Relaxed structures from a DFT study of these cases:
- a 2-atom Sb cluster on monolayer MoTe2
- a single Sb adatom on monolayer MoTe2
- a 3-atom Sb cluster on monolayer MoTe2
- a 4-atom Sb cluster on monolayer MoTe2
- a 5-atom Sb cluster on monolayer MoTe2
- a 6-atom Sb cluster on monolayer MoTe2

They can include metastable forms and reference structures, such as a clean host or a free molecule. Learned potentials proposed many of the starting structures, and made any amorphous part.

A slab (Mo16Sb3Te32, net moment 1 μB), relaxed in rev-vdW-DF2:
51
Lattice="14.1524 0 0 7.0762 12.2564 0 0 0 22.0907" pbc="T T F"
Te 1.769 1.022 1.98
Te 5.302 1.023 1.979
Te 8.847 1.022 1.973
Te 12.384 1.02 1.983
Te 3.534 4.087 1.982
Te 7.075 4.089 1.981
Te 10.613 4.084 1.97
Te 14.156 4.087 1.984
Te 12.393 7.147 2.019
Te 15.916 7.149 1.99
Te 5.308 7.151 1.978
Te 8.845 7.15 1.978
Te 7.079 10.212 1.993
Te 10.616 10.215 1.983
Te 14.153 10.22 1.964
Te 17.687 10.207 1.987
Mo 0.004 0.004 3.794
Mo 3.534 0.001 3.792
Mo 7.078 0.001 3.78
Mo 10.609 0.001 3.788
Mo 1.768 3.059 3.794
Mo 5.306 3.065 3.787
Mo 8.848 3.063 3.785
Mo 12.378 3.07 3.784
Mo 3.546 6.13 3.788
Mo 7.076 6.135 3.791
Mo 10.587 6.107 3.793
Mo 14.177 6.105 3.82
Mo 5.306 9.184 3.795
Mo 8.855 9.185 3.797
Mo 12.4 9.23 3.793
Mo 15.899 9.201 3.791
Te 1.772 1.02 5.609
Te 5.311 1.024 5.596
Te 8.841 1.023 5.597
Te 12.378 1.022 5.597
Te 3.541 4.087 5.604
Te 7.077 4.084 5.595
Te 10.607 4.073 5.609
Te 14.154 4.058 5.615
Te 5.308 7.146 5.609
Te 8.838 7.147 5.611
Te 12.375 7.149 5.556
Te 15.941 7.161 5.619
Te 7.077 10.213 5.6
Te 10.617 10.222 5.608
Te 14.16 10.233 5.619
Te 17.683 10.213 5.599
Sb 12.545 6.634 8.761
Sb 15.035 5.553 8.949
Sb 14.732 8.355 9.001

A slab (Mo16Sb4Te32), relaxed in r2SCAN+rVV10:
52
Lattice="14.1584 0 0 7.0792 12.2615 0 0 0 22.1" pbc="T T F"
Te 1.77 1.02 1.997
Te 5.311 1.02 1.998
Te 8.853 1.024 2.009
Te 12.39 1.022 2.003
Te 3.54 4.083 1.991
Te 7.081 4.086 1.999
Te 10.62 4.088 2.003
Te 14.153 4.084 1.997
Te 5.302 7.149 1.979
Te 8.849 7.162 2.015
Te 12.387 7.154 1.998
Te 15.925 7.155 1.991
Te 7.087 10.214 2.015
Te 10.618 10.218 2.005
Te 14.158 10.22 1.998
Te 17.698 10.22 1.999
Mo 3.541 0.004 3.793
Mo 7.078 -0.001 3.797
Mo 10.626 0 3.8
Mo 14.16 0.01 3.798
Mo 1.77 3.067 3.787
Mo 5.308 3.063 3.791
Mo 8.853 3.071 3.8
Mo 12.386 3.064 3.799
Mo 7.054 6.135 3.784
Mo 10.628 6.127 3.798
Mo 14.16 6.13 3.787
Mo 17.696 6.129 3.781
Mo 5.3 9.173 3.784
Mo 8.863 9.204 3.817
Mo 12.393 9.195 3.793
Mo 15.926 9.196 3.791
Te 1.773 1.032 5.591
Te 5.309 1.026 5.59
Te 8.85 1.022 5.591
Te 12.39 1.024 5.6
Te 3.537 4.09 5.581
Te 7.073 4.092 5.587
Te 10.621 4.088 5.6
Te 14.162 4.089 5.586
Te 5.292 7.143 5.591
Te 8.844 7.142 5.578
Te 15.929 7.149 5.581
Te 12.399 7.15 5.59
Te 7.068 10.219 5.579
Te 10.639 10.23 5.6
Te 14.161 10.216 5.59
Te 17.699 10.21 5.587
Sb 9.763 8.132 8.806
Sb 8.381 10.506 8.811
Sb 7.38 6.749 9.451
Sb 6.003 9.114 9.451

A slab (Mo16Sb4Te32), relaxed in r2SCAN+rVV10:
52
Lattice="14.1584 0 0 7.0792 12.2615 0 0 0 22.1" pbc="T T F"
Te 1.771 1.019 1.998
Te 5.31 1.023 2.006
Te 8.848 1.023 2.005
Te 12.387 1.02 1.997
Te 3.542 4.082 1.996
Te 7.079 4.091 2.007
Te 10.617 4.084 1.994
Te 14.159 4.087 1.996
Te 5.309 7.153 2.001
Te 8.85 7.154 2.002
Te 12.391 7.155 1.994
Te 15.926 7.154 1.994
Te 7.079 10.215 2.007
Te 10.62 10.219 1.999
Te 14.157 10.221 2.003
Te 17.697 10.219 1.998
Mo 7.079 0.001 3.8
Mo 14.158 0.007 3.793
Mo 1.771 3.065 3.79
Mo 5.308 3.068 3.799
Mo 8.851 3.069 3.798
Mo 12.387 3.066 3.789
Mo 7.079 6.136 3.8
Mo 10.627 6.125 3.786
Mo 14.159 6.132 3.79
Mo 17.691 6.126 3.786
Mo 8.86 9.196 3.797
Mo 12.387 9.195 3.794
Mo 15.929 9.195 3.792
Mo 19.456 9.194 3.797
Mo 10.618 12.259 3.797
Mo 17.699 12.259 3.795
Te 1.769 1.024 5.589
Te 5.308 1.023 5.592
Te 8.851 1.023 5.591
Te 12.388 1.026 5.586
Te 3.535 4.088 5.589
Te 7.08 4.091 5.595
Te 10.624 4.088 5.588
Te 14.159 4.087 5.584
Te 5.296 7.148 5.586
Te 8.864 7.149 5.583
Te 12.391 7.15 5.587
Te 15.927 7.151 5.586
Te 7.078 10.218 5.575
Te 10.624 10.219 5.599
Te 14.159 10.215 5.59
Te 17.691 10.219 5.597
Sb 7.132 7.974 8.866
Sb 7.005 11.732 8.884
Sb 19.312 9.784 9.57
Sb 8.974 9.912 9.597

A slab (Mo16Sb4Te32), relaxed in r2SCAN+rVV10:
52
Lattice="14.1584 0 0 7.0792 12.2615 0 0 0 22.1" pbc="T T F"
Te 1.77 1.018 1.997
Te 5.309 1.022 2.001
Te 8.85 1.022 2.001
Te 12.389 1.018 1.998
Te 3.543 4.088 1.997
Te 7.079 4.088 2.004
Te 10.616 4.088 1.997
Te 14.159 4.087 1.993
Te 5.31 7.152 2.006
Te 8.848 7.152 2.006
Te 12.386 7.154 1.996
Te 15.931 7.154 1.996
Te 7.079 10.217 2.007
Te 10.616 10.218 2.001
Te 14.159 10.22 1.997
Te 17.701 10.218 2.002
Mo 0 0.002 3.796
Mo 3.538 0 3.795
Mo 7.079 0 3.794
Mo 10.62 0.001 3.795
Mo 1.774 3.062 3.786
Mo 5.309 3.065 3.795
Mo 8.85 3.065 3.795
Mo 12.384 3.062 3.786
Mo 3.539 6.13 3.796
Mo 7.079 6.131 3.8
Mo 10.619 6.129 3.795
Mo 14.159 6.135 3.785
Mo 5.308 9.195 3.8
Mo 8.85 9.195 3.8
Mo 12.388 9.199 3.791
Mo 15.929 9.198 3.791
Te 1.77 1.025 5.592
Te 5.309 1.021 5.589
Te 8.849 1.022 5.589
Te 12.387 1.025 5.591
Te 3.538 4.084 5.589
Te 7.079 4.085 5.591
Te 10.621 4.085 5.59
Te 14.158 4.085 5.563
Te 5.306 7.15 5.596
Te 8.852 7.15 5.596
Te 12.391 7.157 5.583
Te 15.926 7.156 5.585
Te 7.079 10.219 5.593
Te 10.621 10.219 5.59
Te 14.158 10.218 5.587
Te 17.695 10.219 5.591
Sb 15.606 5.08 9.176
Sb 12.783 5.204 9.172
Sb 14.088 2.704 9.314
Sb 14.16 4.457 11.533

A slab (Mo16Sb4Te32), relaxed in r2SCAN+rVV10:
52
Lattice="14.1584 0 0 7.0792 12.2615 0 0 0 22.1" pbc="T T F"
Te 1.77 1.023 2.001
Te 5.306 1.023 1.997
Te 8.849 1.022 1.996
Te 12.392 1.023 1.997
Te 3.539 4.087 2.004
Te 7.077 4.089 1.997
Te 10.621 4.089 1.997
Te 14.159 4.087 2.004
Te 5.309 7.152 2.001
Te 8.849 7.153 2.002
Te 12.389 7.152 2.001
Te 15.928 7.152 2.004
Te 7.079 10.218 2.002
Te 10.619 10.218 2.002
Te 14.158 10.215 1.997
Te 17.699 10.215 1.997
Mo 0 0.001 3.794
Mo 3.539 0.001 3.794
Mo 1.77 3.064 3.798
Mo 5.311 3.064 3.795
Mo 8.849 3.072 3.788
Mo 12.387 3.064 3.795
Mo 3.541 6.131 3.798
Mo 7.078 6.131 3.794
Mo 10.62 6.131 3.794
Mo 14.157 6.131 3.798
Mo 5.309 9.195 3.795
Mo 8.849 9.196 3.796
Mo 12.389 9.195 3.794
Mo 15.928 9.198 3.795
Mo 14.153 12.258 3.788
Mo 17.704 12.258 3.788
Te 1.77 1.021 5.591
Te 5.31 1.02 5.59
Te 8.849 1.022 5.565
Te 12.388 1.02 5.59
Te 3.541 4.086 5.591
Te 7.081 4.087 5.59
Te 10.617 4.087 5.59
Te 14.157 4.086 5.591
Te 5.31 7.153 5.591
Te 8.849 7.152 5.589
Te 12.388 7.153 5.591
Te 15.928 7.154 5.59
Te 7.078 10.219 5.589
Te 10.62 10.219 5.589
Te 14.157 10.22 5.59
Te 17.699 10.22 5.59
Sb 7.441 0.21 9.248
Sb 10.262 0.215 9.247
Sb 8.847 2.655 9.242
Sb 8.851 1.032 11.563

A slab (Mo16Sb4Te32), relaxed in PBEsol:
52
Lattice="13.9651 0 0 6.9826 12.0942 0 0 0 21.7983" pbc="T T F"
Te 1.747 1.002 1.935
Te 5.237 1.008 1.945
Te 8.727 1.008 1.944
Te 12.217 1.002 1.934
Te 3.494 4.026 1.93
Te 6.982 4.041 1.947
Te 10.471 4.027 1.928
Te 13.966 4.03 1.927
Te 5.238 7.061 1.948
Te 8.727 7.061 1.947
Te 12.222 7.059 1.928
Te 15.71 7.058 1.929
Te 10.473 10.079 1.938
Te 13.965 10.08 1.942
Te 17.459 10.078 1.938
Te 6.982 10.071 1.957
Mo 6.982 0 3.747
Mo 13.964 0.008 3.74
Mo 1.745 3.023 3.732
Mo 5.235 3.027 3.745
Mo 8.731 3.028 3.744
Mo 12.219 3.025 3.73
Mo 10.485 6.041 3.729
Mo 13.965 6.047 3.731
Mo 17.446 6.041 3.731
Mo 12.216 9.068 3.741
Mo 15.714 9.068 3.74
Mo 10.472 12.089 3.746
Mo 17.458 12.089 3.744
Mo 6.983 6.056 3.755
Mo 8.744 9.073 3.755
Mo 19.186 9.072 3.758
Te 1.743 1.013 5.544
Te 5.235 1.01 5.548
Te 8.73 1.01 5.546
Te 12.221 1.014 5.542
Te 3.483 4.031 5.542
Te 10.482 4.032 5.541
Te 13.965 4.033 5.535
Te 5.217 7.048 5.548
Te 8.75 7.049 5.544
Te 12.225 7.05 5.54
Te 15.706 7.05 5.541
Te 6.983 10.082 5.546
Te 13.965 10.073 5.544
Te 6.983 4.033 5.551
Te 10.487 10.082 5.567
Te 17.442 10.083 5.567
Sb 7.002 7.912 8.51
Sb 6.93 11.599 8.523
Sb 19.029 9.714 9.32
Sb 8.854 9.788 9.354

A slab (Mo16Sb4Te32), relaxed in rev-vdW-DF2:
52
Lattice="14.1524 0 0 7.0762 12.2564 0 0 0 22.0907" pbc="T T F"
Te 1.771 1.018 1.979
Te 5.308 1.022 1.99
Te 8.844 1.022 1.989
Te 12.381 1.018 1.978
Te 3.541 4.081 1.977
Te 7.076 4.091 1.991
Te 10.612 4.082 1.975
Te 14.153 4.085 1.976
Te 5.307 7.152 1.987
Te 8.846 7.152 1.986
Te 12.386 7.152 1.976
Te 15.92 7.151 1.976
Te 7.076 10.209 1.993
Te 10.615 10.214 1.981
Te 14.152 10.216 1.988
Te 17.69 10.214 1.981
Mo 7.076 0 3.799
Mo 14.152 0.007 3.789
Mo 1.77 3.064 3.786
Mo 5.305 3.067 3.797
Mo 8.848 3.068 3.796
Mo 12.382 3.065 3.784
Mo 7.076 6.135 3.801
Mo 10.624 6.122 3.782
Mo 14.153 6.129 3.787
Mo 17.682 6.123 3.783
Mo 8.858 9.193 3.798
Mo 12.381 9.191 3.793
Mo 15.924 9.19 3.792
Mo 19.447 9.192 3.799
Mo 10.613 12.252 3.795
Mo 17.691 12.252 3.793
Te 1.768 1.025 5.6
Te 5.305 1.022 5.606
Te 8.848 1.023 5.605
Te 12.383 1.026 5.598
Te 3.532 4.086 5.602
Te 7.077 4.089 5.609
Te 10.621 4.087 5.601
Te 14.152 4.085 5.596
Te 5.291 7.145 5.6
Te 8.863 7.145 5.598
Te 12.386 7.146 5.6
Te 15.919 7.146 5.601
Te 7.075 10.216 5.593
Te 10.622 10.216 5.617
Te 14.153 10.209 5.604
Te 17.682 10.216 5.616
Sb 7.108 7.969 8.769
Sb 7.025 11.735 8.777
Sb 19.288 9.806 9.503
Sb 8.984 9.891 9.538

A slab (Mo16Sb4Te32), relaxed in PBEsol:
52
Lattice="13.9651 0 0 6.9826 12.0942 0 0 0 21.7983" pbc="T T F"
Te 1.745 1.005 1.936
Te 5.236 1.008 1.938
Te 8.729 1.008 1.938
Te 12.22 1.005 1.937
Te 3.494 4.033 1.937
Te 6.983 4.033 1.938
Te 10.471 4.034 1.936
Te 13.965 4.032 1.937
Te 5.237 7.055 1.944
Te 8.729 7.055 1.944
Te 12.218 7.056 1.939
Te 15.713 7.056 1.938
Te 6.982 10.078 1.944
Te 10.473 10.078 1.94
Te 13.965 10.078 1.939
Te 17.457 10.077 1.94
Mo 0 0.002 3.745
Mo 3.491 -0.001 3.741
Mo 6.983 0 3.741
Mo 10.474 -0.001 3.741
Mo 1.751 3.02 3.736
Mo 5.238 3.024 3.741
Mo 8.728 3.024 3.741
Mo 12.214 3.021 3.736
Mo 6.982 6.046 3.746
Mo 10.476 6.045 3.745
Mo 17.454 6.046 3.745
Mo 13.966 6.053 3.739
Mo 5.236 9.072 3.747
Mo 8.729 9.072 3.747
Mo 12.219 9.072 3.742
Mo 15.711 9.071 3.742
Te 1.747 1.011 5.548
Te 5.238 1.008 5.544
Te 8.727 1.008 5.544
Te 12.218 1.01 5.547
Te 3.491 4.028 5.547
Te 6.983 4.029 5.546
Te 10.475 4.029 5.548
Te 13.965 4.029 5.527
Te 5.236 7.054 5.548
Te 8.729 7.054 5.548
Te 12.222 7.056 5.549
Te 15.709 7.055 5.55
Te 10.476 10.08 5.547
Te 13.965 10.08 5.545
Te 17.454 10.08 5.547
Te 6.982 10.081 5.551
Sb 15.397 4.772 8.991
Sb 12.579 4.863 8.991
Sb 13.91 2.378 9.06
Sb 13.964 4.07 11.337

A slab (Mo16Sb4Te32), relaxed in rev-vdW-DF2:
52
Lattice="14.1524 0 0 7.0762 12.2564 0 0 0 22.0907" pbc="T T F"
Te 1.769 1.018 1.979
Te 5.307 1.021 1.983
Te 8.845 1.021 1.983
Te 12.383 1.017 1.979
Te 3.542 4.088 1.979
Te 7.076 4.088 1.983
Te 10.611 4.088 1.979
Te 14.152 4.086 1.977
Te 5.308 7.151 1.99
Te 8.845 7.151 1.99
Te 12.381 7.152 1.981
Te 15.924 7.152 1.98
Te 7.076 10.213 1.99
Te 10.613 10.212 1.985
Te 14.153 10.214 1.984
Te 17.692 10.212 1.985
Mo 0 0.003 3.794
Mo 3.538 -0.001 3.792
Mo 7.076 0 3.793
Mo 10.614 -0.001 3.792
Mo 1.775 3.061 3.784
Mo 5.309 3.064 3.791
Mo 8.845 3.065 3.791
Mo 12.377 3.061 3.783
Mo 7.076 6.127 3.798
Mo 10.617 6.127 3.795
Mo 14.153 6.134 3.786
Mo 17.688 6.127 3.795
Mo 5.307 9.193 3.799
Mo 8.846 9.193 3.799
Mo 12.383 9.193 3.793
Mo 15.922 9.192 3.793
Te 1.771 1.025 5.603
Te 5.307 1.022 5.602
Te 8.845 1.022 5.602
Te 12.381 1.025 5.601
Te 3.538 4.082 5.601
Te 7.076 4.083 5.605
Te 10.615 4.082 5.602
Te 14.152 4.084 5.576
Te 5.304 7.148 5.607
Te 8.848 7.148 5.607
Te 15.918 7.15 5.605
Te 12.387 7.15 5.604
Te 7.076 10.218 5.61
Te 10.617 10.216 5.606
Te 14.153 10.214 5.603
Te 17.688 10.215 5.605
Sb 14.102 2.397 9.206
Sb 15.599 4.819 9.162
Sb 12.753 4.904 9.161
Sb 14.151 4.084 11.515

A slab (Mo16Sb5Te32, net moment 1 μB), relaxed in r2SCAN+rVV10:
53
Lattice="14.1584 0 0 7.0792 12.2615 0 0 0 22.1" pbc="T T F"
Te 1.771 1.024 1.997
Te 5.31 1.022 2.002
Te 8.849 1.022 2.004
Te 12.386 1.022 1.998
Te 3.542 4.087 2
Te 7.08 4.082 1.999
Te 10.618 4.086 1.998
Te 14.159 4.088 1.998
Te 5.309 7.152 2
Te 8.851 7.153 2
Te 12.391 7.153 1.998
Te 15.929 7.155 2
Te 7.081 10.22 2
Te 10.616 10.216 2.004
Te 14.159 10.218 2.003
Te 17.694 10.221 1.999
Mo 3.538 0.001 3.796
Mo 7.077 -0.001 3.797
Mo 10.62 0.001 3.797
Mo 14.158 0.007 3.79
Mo 5.312 3.063 3.795
Mo 8.85 3.066 3.797
Mo 12.388 3.066 3.792
Mo 15.926 3.066 3.792
Mo 3.539 6.131 3.794
Mo 7.081 6.126 3.791
Mo 10.624 6.127 3.79
Mo 14.158 6.129 3.793
Mo 8.847 9.195 3.798
Mo 12.388 9.195 3.796
Mo 15.928 9.199 3.796
Mo 19.464 9.2 3.79
Te 1.769 1.024 5.588
Te 5.308 1.02 5.591
Te 8.849 1.022 5.592
Te 12.39 1.025 5.59
Te 3.54 4.087 5.588
Te 7.08 4.087 5.595
Te 10.622 4.086 5.59
Te 14.157 4.087 5.588
Te 8.854 7.144 5.582
Te 5.308 7.152 5.574
Te 12.39 7.15 5.588
Te 15.929 7.153 5.588
Te 7.074 10.227 5.581
Te 10.617 10.217 5.592
Te 14.157 10.217 5.591
Te 17.698 10.219 5.595
Sb 3.862 6.301 8.715
Sb 7.383 8.36 8.961
Sb 6.532 5.679 9.488
Sb 18.789 8.929 9.498
Sb 6.319 7.73 11.496

A slab (Mo16Sb5Te32, net moment 1 μB), relaxed in r2SCAN+rVV10:
53
Lattice="14.1584 0 0 7.0792 12.2615 0 0 0 22.1" pbc="T T F"
Te 1.767 1.019 2.012
Te 5.304 1.025 2.012
Te 8.846 1.023 2.004
Te 12.389 1.017 1.998
Te 3.54 4.086 2.013
Te 7.073 4.089 2.011
Te 10.613 4.083 1.988
Te 14.167 4.085 1.991
Te 12.397 7.149 1.979
Te 15.935 7.148 1.992
Te 5.31 7.156 2.011
Te 8.844 7.152 1.996
Te 7.075 10.22 2
Te 10.617 10.222 1.998
Te 14.159 10.225 1.991
Te 17.702 10.22 1.999
Mo 7.078 0 3.798
Mo 10.616 0.002 3.797
Mo 5.308 3.066 3.81
Mo 8.849 3.067 3.797
Mo 12.392 3.073 3.777
Mo 15.923 3.068 3.802
Mo 7.079 6.133 3.804
Mo 10.633 6.131 3.775
Mo 14.162 6.129 3.785
Mo 17.694 6.133 3.802
Mo 8.849 9.196 3.788
Mo 12.394 9.184 3.777
Mo 15.923 9.191 3.78
Mo 19.468 9.2 3.801
Mo 10.616 12.26 3.805
Mo 21.234 12.259 3.802
Te 1.763 1.02 5.601
Te 5.311 1.018 5.601
Te 8.849 1.022 5.595
Te 12.385 1.039 5.581
Te 3.534 4.09 5.599
Te 7.084 4.088 5.601
Te 10.627 4.093 5.579
Te 14.151 4.093 5.588
Te 12.395 7.148 5.581
Te 5.308 7.159 5.601
Te 8.868 7.151 5.572
Te 15.92 7.156 5.588
Te 7.085 10.214 5.595
Te 10.628 10.202 5.577
Te 14.157 10.209 5.581
Te 17.683 10.213 5.583
Sb 19.357 11.345 8.896
Sb 8.154 7.999 9.092
Sb 9.526 10.296 9.122
Sb 0.612 0.096 9.179
Sb 5.479 8.662 9.177

A slab (Mo16Sb5Te32, net moment 1 μB), relaxed in r2SCAN+rVV10:
53
Lattice="14.1584 0 0 7.0792 12.2615 0 0 0 22.1" pbc="T T F"
Te 1.77 1.023 1.997
Te 5.312 1.019 1.995
Te 8.849 1.02 1.999
Te 12.388 1.019 1.993
Te 3.539 4.091 1.996
Te 7.081 4.088 1.997
Te 10.62 4.09 2.004
Te 14.162 4.092 1.996
Te 12.383 7.149 2.012
Te 5.307 7.153 1.999
Te 8.853 7.152 2.004
Te 15.925 7.153 2.008
Te 7.076 10.219 1.992
Te 10.625 10.218 1.995
Te 14.157 10.215 2.007
Te 17.695 10.216 2.004
Mo 3.541 -0.001 3.789
Mo 7.08 0.001 3.796
Mo 10.62 0.002 3.794
Mo 14.156 -0.001 3.789
Mo 1.77 3.067 3.79
Mo 5.306 3.063 3.785
Mo 8.851 3.062 3.794
Mo 12.399 3.059 3.784
Mo 3.541 6.131 3.797
Mo 7.077 6.134 3.793
Mo 10.614 6.128 3.81
Mo 14.156 6.128 3.802
Mo 5.311 9.196 3.794
Mo 8.849 9.209 3.783
Mo 12.385 9.195 3.801
Mo 15.928 9.196 3.801
Te 1.77 1.022 5.582
Te 5.307 1.022 5.585
Te 8.85 1.02 5.592
Te 12.392 1.021 5.587
Te 3.54 4.084 5.586
Te 7.081 4.088 5.575
Te 10.624 4.072 5.587
Te 14.16 4.081 5.59
Te 5.309 7.154 5.593
Te 8.839 7.166 5.586
Te 12.387 7.152 5.601
Te 15.929 7.151 5.594
Te 7.081 10.222 5.586
Te 10.614 10.223 5.589
Te 14.157 10.22 5.593
Te 17.702 10.22 5.591
Sb 9.05 5.239 8.605
Sb 5.535 3.17 9.055
Sb 8.319 2.61 9.419
Sb 6.398 5.874 9.426
Sb 6.772 3.893 11.482

A slab (Mo16Sb5Te32, net moment 1 μB), relaxed in r2SCAN+rVV10:
53
Lattice="14.1584 0 0 7.0792 12.2615 0 0 0 22.1" pbc="T T F"
Te 1.774 1.024 2.003
Te 5.315 1.022 2.007
Te 8.852 1.017 2.003
Te 12.387 1.018 2.003
Te 3.54 4.087 2.009
Te 7.073 4.088 1.996
Te 10.621 4.087 1.99
Te 14.162 4.087 2.002
Te 12.393 7.149 1.985
Te 5.306 7.153 2.004
Te 8.843 7.155 1.993
Te 15.93 7.154 2.006
Te 7.076 10.218 1.994
Te 10.613 10.224 1.992
Te 14.163 10.22 2.001
Te 17.696 10.219 2.009
Mo 3.544 -0.001 3.797
Mo 7.084 -0.001 3.802
Mo 10.618 -0.001 3.806
Mo 1.77 3.065 3.801
Mo 5.312 3.066 3.802
Mo 8.846 3.071 3.781
Mo 12.389 3.067 3.791
Mo 3.538 6.13 3.802
Mo 7.079 6.129 3.793
Mo 10.62 6.138 3.779
Mo 14.156 6.133 3.794
Mo 5.314 9.197 3.796
Mo 8.845 9.199 3.788
Mo 12.378 9.19 3.777
Mo 15.927 9.195 3.803
Mo 7.084 12.257 3.791
Te 1.772 1.018 5.591
Te 5.313 1.02 5.599
Te 8.85 1.027 5.589
Te 12.401 1.023 5.584
Te 3.541 4.086 5.596
Te 7.085 4.088 5.593
Te 10.614 4.098 5.57
Te 14.154 4.089 5.592
Te 5.313 7.153 5.591
Te 8.852 7.154 5.58
Te 12.383 7.155 5.582
Te 15.924 7.15 5.596
Te 7.082 10.218 5.591
Te 10.618 10.213 5.583
Te 14.14 10.207 5.579
Te 17.701 10.214 5.601
Sb 15.8 11.523 8.707
Sb 11.06 2.618 9.144
Sb 18.5 12.053 9.392
Sb 8.342 1.913 9.693
Sb 10.425 1.37 11.591

A slab (Mo16Sb5Te32, net moment 1 μB), relaxed in PBEsol:
53
Lattice="13.9651 0 0 6.9826 12.0942 0 0 0 21.7983" pbc="T T F"
Te 8.726 1.008 1.939
Te 12.223 0.999 1.939
Te 10.467 4.027 1.92
Te 13.976 4.027 1.921
Te 8.72 7.057 1.94
Te 12.228 7.052 1.907
Te 15.721 7.051 1.923
Te 6.979 10.08 1.948
Te 10.468 10.085 1.942
Te 13.966 10.086 1.923
Te 17.467 10.079 1.941
Te 1.741 1.001 1.957
Te 5.226 1.01 1.954
Te 3.491 4.031 1.952
Te 6.975 4.038 1.952
Te 5.24 7.062 1.957
Mo 6.981 -0.001 3.743
Mo 10.471 0.002 3.745
Mo 8.729 3.025 3.741
Mo 12.223 3.034 3.717
Mo 15.703 3.026 3.749
Mo 10.493 6.047 3.715
Mo 13.969 6.046 3.722
Mo 17.451 6.051 3.749
Mo 8.728 9.071 3.743
Mo 12.229 9.055 3.719
Mo 15.705 9.064 3.721
Mo 5.235 3.025 3.758
Mo 6.982 6.052 3.761
Mo 5.241 9.077 3.761
Mo 6.978 12.088 3.759
Mo 10.467 12.092 3.763
Te 8.726 1.01 5.55
Te 12.214 1.028 5.538
Te 10.484 4.038 5.529
Te 13.954 4.042 5.538
Te 12.231 7.048 5.53
Te 8.755 7.051 5.531
Te 15.697 7.058 5.538
Te 10.488 10.057 5.535
Te 13.965 10.067 5.532
Te 17.439 10.075 5.542
Te 1.731 1.01 5.567
Te 5.242 1.005 5.558
Te 3.484 4.035 5.555
Te 6.989 4.028 5.557
Te 5.23 7.062 5.566
Te 6.99 10.075 5.578
Sb 19.127 11.193 8.58
Sb 8.106 7.848 8.873
Sb 9.485 10.158 8.903
Sb 0.667 0.109 8.969
Sb 5.446 8.518 8.969

A slab (Mo16Sb5Te32, net moment 1 μB), relaxed in rev-vdW-DF2:
53
Lattice="14.1524 0 0 7.0762 12.2564 0 0 0 22.0907" pbc="T T F"
Te 1.765 1.018 1.997
Te 5.3 1.024 1.996
Te 8.843 1.022 1.986
Te 12.384 1.015 1.982
Te 3.539 4.085 1.996
Te 7.069 4.088 1.995
Te 10.607 4.081 1.969
Te 14.162 4.084 1.971
Te 8.84 7.149 1.98
Te 12.392 7.146 1.959
Te 15.929 7.144 1.972
Te 5.308 7.154 1.996
Te 7.073 10.216 1.985
Te 10.612 10.218 1.982
Te 14.152 10.221 1.972
Te 17.696 10.217 1.983
Mo 7.075 -0.001 3.796
Mo 10.611 0.002 3.796
Mo 5.305 3.064 3.809
Mo 8.845 3.065 3.795
Mo 12.386 3.073 3.772
Mo 15.915 3.068 3.8
Mo 7.076 6.131 3.805
Mo 10.631 6.128 3.771
Mo 14.156 6.128 3.781
Mo 17.685 6.131 3.8
Mo 8.845 9.192 3.788
Mo 12.391 9.178 3.774
Mo 15.916 9.187 3.775
Mo 19.461 9.198 3.803
Mo 10.611 12.255 3.807
Mo 21.224 12.252 3.803
Te 1.76 1.022 5.615
Te 5.31 1.017 5.616
Te 8.844 1.023 5.609
Te 12.38 1.04 5.594
Te 3.532 4.088 5.614
Te 7.081 4.084 5.614
Te 10.623 4.091 5.592
Te 14.143 4.094 5.599
Te 8.867 7.147 5.585
Te 12.391 7.144 5.594
Te 5.303 7.156 5.614
Te 15.912 7.154 5.601
Te 7.083 10.209 5.619
Te 10.626 10.196 5.588
Te 14.152 10.204 5.594
Te 17.674 10.209 5.596
Sb 19.369 11.318 8.766
Sb 8.192 7.948 9.035
Sb 0.649 0.091 9.129
Sb 5.495 8.614 9.125
Sb 9.58 10.275 9.061

A slab (Mo16Sb5Te32, net moment 1 μB), relaxed in PBEsol:
53
Lattice="13.9651 0 0 6.9826 12.0942 0 0 0 21.7983" pbc="T T F"
Te 1.746 1.008 1.932
Te 5.24 1.007 1.935
Te 8.728 1.006 1.939
Te 12.218 1.006 1.93
Te 3.492 4.035 1.935
Te 6.986 4.033 1.938
Te 10.475 4.035 1.945
Te 13.968 4.037 1.933
Te 5.235 7.055 1.939
Te 8.732 7.054 1.945
Te 12.214 7.052 1.95
Te 15.708 7.055 1.946
Te 6.98 10.079 1.93
Te 10.479 10.078 1.932
Te 13.964 10.076 1.946
Te 17.455 10.078 1.943
Mo 3.491 -0.001 3.735
Mo 6.983 0.001 3.745
Mo 10.476 0.003 3.742
Mo 13.963 -0.001 3.734
Mo 1.746 3.024 3.735
Mo 5.235 3.023 3.733
Mo 8.729 3.021 3.744
Mo 12.23 3.017 3.731
Mo 3.493 6.046 3.745
Mo 6.981 6.049 3.744
Mo 13.962 6.044 3.749
Mo 5.241 9.071 3.742
Mo 8.728 9.083 3.731
Mo 12.215 9.07 3.749
Mo 15.711 9.071 3.748
Mo 10.469 6.044 3.76
Te 1.745 1.007 5.537
Te 5.232 1.01 5.541
Te 12.225 1.008 5.543
Te 3.491 4.026 5.543
Te 6.991 4.036 5.543
Te 10.475 4.019 5.548
Te 13.968 4.024 5.545
Te 8.717 7.063 5.548
Te 15.71 7.053 5.55
Te 6.985 10.083 5.543
Te 10.469 10.085 5.545
Te 13.963 10.079 5.55
Te 17.46 10.081 5.547
Te 8.729 1.007 5.551
Te 5.236 7.056 5.551
Te 12.218 7.054 5.559
Sb 8.942 5.162 8.367
Sb 5.448 3.124 8.875
Sb 8.222 2.539 9.215
Sb 6.306 5.825 9.219
Sb 6.729 3.869 11.283
